Simulation summary

AuCsTe2Se (100) surface (C2/c), 9.7 Å film; DFT (PBEsol); ionization energy: 4.52 eV
Al2Ga3N2P3 (100) surface (I-4m2), 5.4 Å film; r2SCAN+D3(BJ); ionization energy: 4.75 eV
AgAlTe2, (010) film, about 9 Å thick ({110} on the underlying cubic axes), with S for the outermost Te; DFT (PBEsol); ionization energy: 5.84 eV
Cd5S2Se3 (C2), (100) surface, 18.9 Å film; DFT-LDA; ionization energy: 5.74 eV
Si2Se, sheet; hybrid DFT (HSE06); ionization energy: 5.21 eV
GaIn5P6 (100) surface (C2), 6.2 Å film; MS0; ionization energy: 5.40 eV
ordered Mg0.25Zn0.75Te (11-20) surface (P3m1), 6.5 Å film; DFT-LDA; ionization energy: 5.76 eV
HgAg2GeS3Se (010) surface (Cm), 4.0 Å film; hybrid DFT (HSE06); ionization energy: 6.53 eV